{"formula": "orthorhombic Al₃Si₂", "sg": "Pmma", "xc": "DFT-r2SCAN", "V/N [A^3/atom]": 18}